When CHN₅O₂ [P2₁, #4] is calculated with r2SCAN+rVV10, the energy above hull (E_hull) is 677 meV per atom, the E_coh is 4.30 eV per atom and the density ρ is 2.00 g/cm³. When NaGdPd₂F₈ [I422, #97] is calculated with DFT (r2SCAN), the energy above hull (E_hull) is 27 meV per atom, the E_coh is 4.35 eV per atom and the density ρ is 5.60 g/cm³.